Calculated properties

formula & space group & case & method & remark & result & experiment \\
\hline
ZnPbSSe & P4/mmm & - & PBEsol & - & lattice parameter a 3.950 Å; c 5.746 Å; ρ_calc 7.106 g/cm³; average distance from each atom to its closest neighbor 2.793 Å & - \\
Sc2YLaO6 & P4/mmm & - & PBE & - & ρ_calc 5.204 g/cm³; average distance from each atom to its closest neighbor 2.186 Å; lattice parameter a 5.717 Å; c 4.040 Å; Sc-site bond length averaged over the 6 nearest neighbours 2.021 Å & - \\
ordered W0.5Mo0.5O2 & Cm & - & PBE+D3(BJ) & - & shortest Mo nearest-neighbour distance 2.045 Å; longest Mo–X distance (X = first-shell neighbor) 2.060 Å & - \\
Al & Fm-3m & - & LDA & - & transverse elastic wave velocity in the polycrystal 3.491 km s⁻¹; Debye temperature derived from elastic moduli 463.6 K & transverse speed of sound = 3.1 km/s (273 K), Debye temperature = 398 K (representative value) \\
Pb5S4Se & I4/mmm & - & LDA & doubtful: the gap is so narrow that the bands may be crossed or inverted & calculated band gap 0.02 eV & - \\
TiMo & Cmmm & at 8 GPa & LDA & - & total DOS at the Fermi energy 0.986 states/eV per atom; Fermi-surface average of vF 5.263 10⁵ m/s & - \\
silver metaphosphate & R3m & - & rSCAN & - & me* 0.45 m_e & - \\
BSb & I4/mmm & - & LDA & - & calculated band gap 0.00 eV & - \\